ReO3-type tungsten(VI) oxide, +2.4% (001) biaxial strain, out-of-plane dimension fixed / DFT (r2SCAN) / strain energy Es 31.69 meV/atom / avg. in-plane stress (+ = tension) 14.80 GPa
ilmenite-type MnGeO3 (R-3), +2.4% biaxial strain in the (0001) plane / rigid-ion Morse (force field) / strain energy Es 15.51 meV/atom / avg. in-plane stress (+ = tension) 9.540 GPa
CdZnSeTe (P3m1), (0001) in-plane biaxial strain of -0.5% / DFT (PBEsol) / strain energy Es 0.458 meV/atom / avg. in-plane stress (+ = tension) -0.411 GPa
K2Sb2Al2O7 (P-3m1), +2.4% shear strain between [1-100] and [0001] / PET-MAD-S 1.6 (machine-learned potential) / strain energy Es 0.291 meV/atom / shear stress 0.239 GPa
TaInSe₂ (P6̄m2), sheared by +3% between the [0001] and [11̄00] axes / MACE-MPA-0 (machine-learned potential) / strain energy Es 0.685 meV/atom / shear stress 0.298 GPa
CuZnSe₂ (R3m), (0001) in-plane biaxial strain of -2% / PET-OMat-S (machine-learned potential) / strain energy Es 4.753 meV/atom / avg. in-plane stress (+ = tension) -1.690 GPa
PbCd₂F₆ (I4/mmm), (001) in-plane biaxial strain of +1.5% / PET-MAD-S 1.6 (machine-learned potential) / strain energy Es 3.223 meV/atom / avg. in-plane stress (+ = tension) 2.373 GPa
TiAl (titanium aluminide) (P4/nmm), uniaxial [110] strain of +3% / DFT (r2SCAN) (remark: doubtful) / strain energy Es 3.137 meV/atom
MnFeNi2 (C2/m), +2% uniaxial strain along [100], other dimensions held / MACE-MPA-0 (machine-learned potential) (remark: not the ground state) / strain energy Es 4.815 meV/atom / σ_uniaxial (tensile > 0) 6.556 GPa
In₄GaP₂As₃ (Imm2), +3% (100) biaxial strain, out-of-plane dimension fixed / DFT (PBE) / strain energy Es 18.55 meV/atom / avg. in-plane stress (+ = tension) 3.450 GPa
wurtzite GaN (P63mc), +1.2% uniaxial strain along [1-100] / Stillinger-Weber (force field) / strain energy Es 1.451 meV/atom / σ_uniaxial (tensile > 0) 3.388 GPa
alpha-Si3N4 (P31c), +2.4% biaxial strain in the (11-20) plane, other dimensions held / PET-MAD-S 1.6+D3(BJ) (machine-learned potential) / strain energy Es 19.77 meV/atom / avg. in-plane stress (+ = tension) 12.21 GPa